Simulation summary

formula  case  functional  remark  segregation energy from the same defect in bulk NiSi2 (negative if bound) [eV]
diffusion of the interstitial O along the Σ5 (310)[001] symmetric tilt grain boundary in fluorite NiSi2  -  r2SCAN meta-GGA  not checked against measurements  -1.72
diffusion of the interstitial H along the coincidence interface of Si-terminated NiSi2(111) with Ta-terminated WC-type TaN(0001)  domain-matched at 7:12 surface unit cells, 10.9° twist, TaN carrying strains of -1% and -1%  r2SCAN meta-GGA  this method missed its lab check; an idealized interface  -1.95